a (1 0 0)-oriented monoclinic Ba2NiB2O6 surface (C2/m) (12.3 Å film) was studied in AM05, where its electron affinity equals 2.65 eV.
a (1 0 0)-oriented monoclinic CaBiS2Cl surface (C2/m) (19.7 Å film) was studied in WC, where its electron affinity equals 4.12 eV.
a (1 1 0)-oriented monoclinic aluminum niobate surface (10.7 Å film) was studied in rVV10, where its electron affinity equals 3.64 eV.
Within revTPSS, a (1 0 0)-oriented monoclinic Rb2AuCuTe2 surface (C2/m) (8.0 Å film) is found to have an electron affinity of 1.92 eV.
The (100) surface of In5N2PAs2 (Imm2) (3.9 Å film) was studied in DFT-PBEsol, where its electron affinity equals 3.91 eV.
A (100) film of Cs2MoOF5 (about 10 Å thick ({110} on the underlying cubic axes)) was studied in hybrid DFT (HSE06), where its electron affinity equals 3.09 eV.
Within DFT-PBEsol, the (001) surface of SrZrO3 (C2/c) (5.5 Å film) is found to have an electron affinity of 2.60 eV.
Within HSE03, a sheet of monoclinic Mg2NiBr6 (C2/m) (1 layer) is found to have an electron affinity of 4.18 eV.
A sheet of Ge8Se3STe4 was studied in DFT-PBEsol (remark: doubtful), where its electron affinity equals 3.62 eV.
The (10-10) surface of trigonal cesium hexachloroplumbate(IV) (Cs2PbCl6) (P-3m1) (6.3 Å film) was studied in N12, where its electron affinity equals 4.47 eV.
a (0 1 0)-oriented orthorhombic Ca3FeN3 surface (Cmcm) (9.9 Å film) was studied in DFT (r2SCAN), where its electron affinity equals 1.81 eV.
A sheet of monoclinic InSeF (C2/m) (2 layers) was studied in DFT (LDA), where its electron affinity equals 4.87 eV.
a (0 1 0)-oriented monoclinic InGa4P4As surface (Cm) (7.9 Å film) was studied in DFT (LDA), where its electron affinity equals 4.31 eV.
Within hybrid DFT (HSE06), the (0001) surface of rhombohedral indium(III) telluride (In2Te3) (R-3c) (10.0 Å film) is found to have an electron affinity of 5.22 eV.
Within mTASK, the (110) surface of Sb2OS2 (Cmc21) (14.8 Å film) is found to have an electron affinity of 3.36 eV.
Within r2SCAN+D3(BJ)-ATM, a (0 1 0)-oriented monoclinic In3Ga2P2As3 surface (Cm) (4.1 Å film) is found to have an electron affinity of 3.52 eV.
a (1 1 0)-oriented c-boron phosphide surface (14.4 Å film) was studied in DFT (r2SCAN), where its electron affinity equals 5.08 eV.
A (100) film of indium phosphide (InP) (about 14 Å thick, with N for the outermost P) was studied in DFT (r2SCAN), where its electron affinity equals 4.54 eV.
a (1 0 0)-oriented orthorhombic ThCrS3 surface (Pnma) (3.5 Å film) was studied in DFT (r2SCAN) (remark: not the ground state), where its electron affinity equals 4.01 eV.
a (1 1 0)-oriented orthorhombic CsRbTe3 surface (Cmc21) (13.7 Å film) was studied in DFT (LDA), where its electron affinity equals 3.34 eV.
A sheet of trigonal MnCr2O8 (P-3) (1 layer) was studied in DFT (LDA), where its electron affinity equals 7.33 eV.
a (10-10)-oriented trigonal Ba2SrS3 surface (P-3m1) (11.4 Å film) was studied in AM05, where its electron affinity equals 1.57 eV.
a (1 0 0)-oriented perovskite cadmium metastannate surface (5.6 Å film) was studied in DFT-PBEsol, where its electron affinity equals 5.22 eV.
Within hybrid DFT (HSE06), a (11-20)-oriented rhombohedral InAl3BAs5 surface (R3m) (5.9 Å film) is found to have an electron affinity of 4.41 eV.
Within DFT (r2SCAN), a (1 0 0)-oriented monoclinic Cd2Zn3SSe4 surface (C2) (13.7 Å film) is found to have an electron affinity of 4.42 eV.
Within hybrid DFT (HSE06), the (11-20) surface of AlSiCN (P3m1) (6.2 Å film) is found to have an electron affinity of 2.63 eV.
Br substituting for I in a sheet of ThNI (12.5% Br) was studied in TASK, where its electron affinity equals 2.44 eV.
The (100) surface of CdZn2STe2 (I-4m2) (8.4 Å film) was studied in HISS, where its electron affinity equals 3.52 eV.
Within r2SCAN+D3(BJ)-ATM, the (010) surface of RbKC2 (Pnma) (8.6 Å film) is found to have an electron affinity of 0.51 eV.
Within DFT-PBEsol, the (11-20) surface of AlBNP (P3m1) (4.7 Å film) is found to have an electron affinity of 4.05 eV.
Within hybrid DFT (HSE06), the (11-20) surface of MgCuAs (P3m1) (6.2 Å film) is found to have an electron affinity of 4.08 eV.
a (1 0 0)-oriented orthorhombic Ca2HfO4 surface (Pbam) (11.4 Å film) was studied in hybrid DFT (HSE06), where its electron affinity equals 2.93 eV.